First-principles data

InGaZnO4 (amorphous), O atom (bonded to 1 In, 1 Ga and 2 Zn; 3.89 Å from the defect) at interstitial H (charge +1; as a hydroxyl; nearest metals Zn at 2.4 Å, In at 2.7 Å, In at 2.9 Å, Zn at 2.9 Å and In at 2.9 Å) by r2SCAN meta-GGA (remark: not checked against measurements; a learned potential made the glass; includes a lasting rearrangement of the glass; without the cell's charged background, about 0.2 eV higher per unit of positive charge; with the core hole its sign may differ) -> O 1s binding energy shift in the initial-state approximation, relative to the O mean in the pristine film 0.40 eV, O 1s binding energy shift in the initial-state approximation, relative to the same atom without the defect 0.39 eV